Formula & Symmetry & Case & experiment & Functional & Calculated band gap [eV] \\
\hline
wurtzite zinc(II) sulfide & P6$_{3}$mc, No. 186 & +2.25% axial strain along [0001] at fixed cross-section & unstrained ZnS (2H, P63mc): band gap = 3.91 eV (2 K, gap at Gamma) & GW (G0W0 from PBEsol) & 3.20 \\
AuIn3 & P63/mmc & - & - & RPBE+D3 & 0.00 \\
orthorhombic ordered ZrSi$_{0.5}$Ge$_{0.5}$Te$_{4}$ & Pmmm, No. 47 & - & - & r²SCAN & 0.00 \\
ScAlN2 & P3m1 & +2.4% uniaxial strain along [11-20] & - & PBE & 3.08 \\
Al8BGe5 & R-3m & - & - & PBEsol & 0.00 \\
monoclinic ordered Sn$_{0.75}$Ge$_{0.25}$O$_{2}$ & P2, No. 3 & -1% axial strain in the [010] direction & - & rSCAN & 2.07 \\
LuYIn4Ga2 & Pmm2 & - & - & PBE & 0.00 \\
PbSn3O4 & - & sheet & - & PBEsol & 2.70 \\
bismuth(III) telluride & - & free-standing 2D crystal & - & HSE06@PBE & 1.50 \\
tetragonal Pb$_{2}$TiSiO$_{6}$ & P4/mmm, No. 123 & - & - & WC & 1.48 \\
Y5GaN6 & P-6m2 & - & - & rSCAN & 1.33 \\
rutile-type zirconium oxide & P4$_{2}$/mnm, No. 136 & - & ZrO2 (phase not stated): band gap = 5.8 eV (indirect) & PBE0 & 6.00 \\